RPBE//rev-vdW-DF2 predicts that an adlayer of Cp on Ru(10-15) (A = 1.35 nm²) (remark: not checked against measurements; lies above a mixture of thinner and denser layers in rev-vdW-DF2) has an average formation energy per adsorbate at a coverage of 3.7 nm⁻², relative to gas-phase CH4 and H2 of 6.32 eV.

LC-ωPBE-D3(BJ)/SMD//B3LYP-D4 with no outer waters predicts that the aqueous conversion of [Ta(O2)2(OH)3]²⁻ (distorted pentagonal bipyramidal, singlet, ligand bound by 4 O) to [TaO(O2)2(OH)]²⁻ (pentagonal pyramidal, singlet, ligand bound by 4 O) (balanced by liquid water; ligand, in any protonation state: peroxide) (remark: not checked against measurements) has a standard Gibbs free energy change at 25 °C of 9.8 kJ mol⁻¹.

HSE06+D3(BJ)//r2SCAN+rVV10 predicts that Ag/GaN(10-10) (single adatom, bare surface) (remark: the same calculation in r2SCAN+rVV10 missed its lab check on metal adatoms) has an E_ads (vs. isolated atom, negative = bound) of -1.518 eV.

RPBE gives Mn at a substitutional site (Mn_W) in W (remark: a doubtful electronic state; the same calculation in PBEsol missed its lab check) a diagonal component of the isotropic elastic dipole tensor, P_11 = P_22 = P_33 (positive for lattice expansion) of -5.3 eV.

BEEF-vdW on rescaled rev-vdW-DF2 geometries gives a single Br_Si defect 5.6 Å beneath the Si-terminated ZrSi2(021) surface (axes c < a < b) (remark: the same calculation in rev-vdW-DF2 missed its lab check on pure metals) a substitution energy of Br for Si (Br referenced to gas-phase HBr minus ½ H2, Si to solid Si) of 2.64 eV.

r2SCAN+rVV10 gives Si(110):H (one H atop each top-layer Si atom) at an added H coverage of 9.6 per nm² (cell area 1.25 nm²) (remark: a rebuilt layer, which a real surface needn't reach) a broken backbonds per supercell of 7.

PBE0-D3(BJ)//ωB97X-D3(BJ) gives gaseous AsFCl⁻ (singlet, anion of: chlorofluoroarsenic) an electronic energy difference (triplet minus singlet) of 0.05 eV.

r2SCAN+rVV10 gives Mo_5/SiO2(101) (α-cristobalite, 4.9 Si-CH3 nm⁻²) (lowest-energy geometry found, no chemical reaction with the support) (remark: this method missed its lab check) a per-atom energy with the bulk metal as zero of 3.45 eV and an average binding energy per atom of the supported cluster, free-atom reference (positive = bound) of 2.53 eV.